Task: estimate the HSE06 result for V5Mo (P-3m1) (+1.2% biaxial strain in the (0001) plane).
Answer: volume 14 Å3/atom

Task: estimate the r2SCAN result for BeAg2SiSe4 (No. 82).
Answer: E_f -0.5 eV/atom

Task: estimate the LDA result for L12-ordered NiPt3 (remark: doubtful).
Answer: magnetic moment per atom 0.2 μ_B/atom

Q: What does PET-OMAD-S (machine-learned potential) give for Zr3NbC4 (No. 65)?
A: The E_f is -0.9 eV/atom.